Q: What does TM give for rhombohedral PbBaPCl [R3m, no. 160]?
A: The enthalpy of formation is -1.25 eV atom⁻¹.

Q: What does r²SCAN give for orthorhombic NiPd3Ti2Ge3 [Amm2, no. 38] (+3% biaxial strain in the (001) plane, other dimensions held)?
A: The average nearest-neighbor distance is 2.558 angstrom, the d_min(Ge–first shell) is 2.477 angstrom and the maximum first-shell bond length around germanium is 2.893 angstrom.